DFT results

According to GGA-PBE, an YNi2Si2(100) slab (I4/mmm) (3.9 Å thick) has a work function of 4.42 eV.
At the SevenNet-l3i5 (machine-learned potential) level, an ordered In0.2Ga0.8Sb(11-20) slab (R3m) (6.7 Å thick) shows a surface energy of 0.33 J/m².
According to HSE06@PBE, a β-Si3N4(0001) slab (5.8 Å thick) has an electron affinity of 3.35 eV. When Si3N4 (amorphous) is measured, the electron affinity is 2.1 eV.
At the LDA level, a neutral Sr vacancy in Sr2HfSnO6 (C2/m) (30-atom cell) shows a net spin moment of the cell of 1.928 μB and a largest spin moment on one atom of 0.157 μB.